DFT results

rev-vdW-DF2 gives the band of the O-C stretch of CH3 bonded to O (mixed with the bend of OH bonded to Si; the highest in wavenumber of 3 such; one mode per cell) at the reacting site before the step O-H* + O-Hf(OMe)3* → (O)2Hf(OMe)2* + MeOH (earlier: Hf(OMe)4 monomer binds at O-H and loses OMe as MeOH) on amorphous SiO2 with 4.1 OH per nm² (1.5 nm² cell) (remark: one small patch, and a learned potential made the glass) a mean bond length ⟨r⟩ of the stretching bonds of 1.406 Å.
HSE06 ΔSCF on r2SCAN+rVV10 geometries predicts that a surface Hf atom (bonded to 6 O, and to F of the adsorbate; 1.3 Å below the adsorbate-free surface's top heavy atom) beside reacted SiMe3F (split into C3H9Si (on O) and F (on Hf)) on bare monoclinic HfO2(-111) (coverage 0.76 per nm²) (remark: its lab check passed, but had no case like this; its calibration, in a metal, may not carry over; other products may be lower; less sure for a transition metal in a compound) has a Hf 4f7/2 core-level binding energy (CLBE, from the surface's pre-adsorption vacuum level, aligned to one measured peak) of 21.64 eV.